Simulation summary

Compound; Space group; Method; Volume [Å³/atom]
Mg6Bi2PN; Fm-3m; r2SCAN+rVV10; 19.8